Calculated properties

r2SCAN+rVV10 gives a gain peak (mostly the rock of CH3 bonded to C; the lower in wavenumber of 2 such) in the infrared difference spectrum (after less before, reacting groups only, field normal to the surface, 20 cm-1 line width) of the step O-SiMe3* + [AlMe2(OiPr)]2 → O-Al2Me3(OiPr)2* + SiMe4 (earlier: SiMe3(NMe2) binds at O-H and loses NMe2 as HNMe2) on (101)-oriented alpha-cristobalite SiO2 with 4.9 Q3 Si-OH surface sites per nm² (1.6 nm² cell) (remark: not checked against measurements; the product may have lower forms) an infrared intensity gained (per cell, as that of one line of the same height) of 170 km/mol.
r2SCAN+rVV10 gives a gain peak (mostly the Si-H stretch of SiH bonded to three Si) in the infrared difference spectrum (after less before, reacting groups only, field normal to the surface, 20 cm-1 line width) of the step Ge2H6(g) → GeH3* + GeH3* (at two bonded surface atoms (bare Si and bare Ge)) on Si(110) covered with hydrogen except at the reacting site (1.3 nm² cell) (remark: not checked against measurements; the product may have lower forms) an infrared intensity gained (per cell, as that of one line of the same height) of 6.3 km/mol.